crystal, symmetry, method, remark, formation energy referenced to the Pm-3m phases of ScRu and TiRu [meV per atom]
tetragonal Ru2TiSc, "P4/mmm, tetragonal", PBEsol, doubtful, 1.925